Task: estimate the DD-r2SCAN result for Ir on Hf's site in monoclinic HfO2 (P21/c) (net spin 1 μB at charge -4 and 0 μB at charge -5, in a metastable form at charge -4) (remark: it has rearranged away from the named sites; one charge is never the lowest (negative U); an unsure charge correction; such values missed their lab check).
Answer: E_rel (q = -4, from the q = -5 geometry) 1.16 eV, S_HR in charge state -4, from the geometry of charge state -5 40, effective phonon frequency ħΩ for charge state -4 in the -4/-5 configuration coordinate diagram 24 meV, E_rel (q = -5, from the q = -4 geometry) 1.12 eV, S_HR in charge state -5, from the geometry of charge state -4 39 and effective phonon frequency ħΩ for charge state -5 in the -4/-5 configuration coordinate diagram 24 meV

Q: What does rev-vdW-DF2 give for the reaction Al(CH3CH(CH2)CH3)2(Cp)* → Al(CH3CH(CH2)CH3)2* + (Cp)* on Al-terminated Al3Ta(110) (remark: the barrier may be too low, as DFT didn't follow the whole path)?
A: The aluminum-carbon distance in the activated complex (bond being broken) is 2.51 Å, the magnitude of the TS imaginary frequency with the slab atoms held fixed is 64 cm^-1, the Bader charge on the adsorbate in the transition state (net) is -0.79 e and the ZPVE correction to the forward barrier height is -0.03 eV.

Q: What does r2SCAN+rVV10 give for one V adatom on free-standing monolayer 1H-MoS2 with a 21.8° pentagon-heptagon tilt boundary containing Mo-Mo bonds (at the saddle point for penetration through the sheet)?
A: The normal distance to the central plane of the 2D layer is 0.34 Å, the q_Bader(V) is 1.10 e, the Hirshfeld spin population of V, N↑ − N↓ is 0.16 Bohr magnetons, the total magnetic moment is 1 Bohr magnetons, the shortest vanadium–sulfur distance is 2.40 Å and the shortest vanadium–molybdenum distance is 2.40 Å.

Task: estimate the r2SCAN+rVV10 result for the point defect Ge_W in 2H-WS2.
Answer: Bader charge on Ge for defect charge state q = -1 1.26 e and Bader charge on Ge for defect charge state q = -2 1.28 e